First-principles data

r2SCAN+D3(BJ) gives the (010) alpha-Ga surface (15.3 Å thick film) a work function Φ of 4.79 eV. Measurements on Ga (orthorhombic, Cmce) find a work function of 4.2 eV.
PBE gives a neutral boron self-interstitial in LaB$_2$C$_2$ (space group C2/m) (30-atom host supercell) a DOS near E$_F$ (about ±0.4 eV) of 0.181 states/eV per atom.
PBEsol gives the (10-11) Al$_3$Ni$_2$ surface (space group R-3m) (4.7 Å thick film) a DOS near E$_F$ (about ±0.2 eV) of 0.584 states/eV per atom.
PET-OMat-S (machine-learned potential) predicts that Al3Co (space group Pm-3m) has a Hill-averaged shear modulus G$_H$ of 61.93 GPa, a Young's modulus E in the Hill approximation of 160.8 GPa, a highest Gamma-point phonon wavenumber of the calculated cell of 398.9 cm-1, a ΔH$_{mix}$ from the Fm-3m end members Al and Co of -226.5 meV/atom, an isotropic Poisson ratio (VRH) of 0.298 and a polycrystalline P-wave velocity of 7.093 km s⁻¹.
r2SCAN predicts that Cu substituting for Mg (site 1 of 2) in MgZn2O3 (space group Cm) (1 in 6) has a total spin magnetic moment of the cell of 1 μB and a largest local spin magnetic moment μ$_{spin}$ of 0.673 μB.
PBE0 gives HfTiO$_4$ (space group I4$_1$md) a calculated band gap E$_g$ of 4.63 eV. When HfTiO4 (orthorhombic, Pbcn) is measured, the optical gap is 3.42 eV (nanostructure, nanocrystalline sputtered film, allowed indirect transition, optical transmission).
PBE predicts that indium on the magnesium site in η-MgZn$_2$ (space group P6$_3$/mmc) (sublattice concentration 1/12) has a DOS near E$_F$ (about ±0.4 eV) of 0.252 states/eV per atom.
LDA gives a neutral selenium-on-silver antisite in tetragonal AgInSe$_2$ (32-atom host supercell) a total spin magnetic moment of the cell of 1.013 μB and a largest local spin magnetic moment μ$_{spin}$ of 0.539 μB.
PET-OMat-S (machine-learned potential) predicts that ZrTa2Nb3N6 (space group Amm2) has a bulk modulus B of 314 GPa.
r2SCAN predicts that the (110) surface of ThPdSn (space group F-43m) (9.5 Å film) has an E$_{surf}$ of 1.41 J m-2.
LDA predicts that antimony on the sulfur site in MnS (space group R-3m) (sublattice concentration 1/14) (remark: doubtful: the moment doesn't fit the electron count, so bands are partly filled on this k-mesh) has a calculated occupied-unoccupied gap of 0.000 eV.
PBE predicts that the (0001) hcp Rh surface (space group P6$_3$/mmc) (10.8 Å thick film) (remark: doubtful: it includes the strain energy of another functional's geometry) has an E$_{surf}$ of 1.95 J m-2.